Calculated properties

At the optB88-vdW//rev-vdW-DF2 level, the dissociation of adsorbed Al(N(CH3)2)2Cl into adsorbed Al(N(CH3)2)Cl and N(CH3)2 on Al/Sc-terminated Al3Sc(111) (remark: this method puts whole depositions too far uphill) shows a surface reaction energy ΔE, each adsorbate in its own cell of 0.22 eV.
According to TASK on r2SCAN geometries, c-Si (Fd-3m) at a substitutional Te doping level of 7.7×10²⁰ cm⁻³ (atomic fraction 1.56%) (non-SOC calculation, ordered array of neutral impurities, host at its undoped r2SCAN lattice constants) (remark: not checked against measurements) has a Fermi energy measured from the bottom of the conduction band for rigid filling of the undoped host bands with as many electrons of 0.361 eV and a rigid-band DOS at EF of the host at the same n-type carrier concentration of 7.6e+21 per eV per cm³.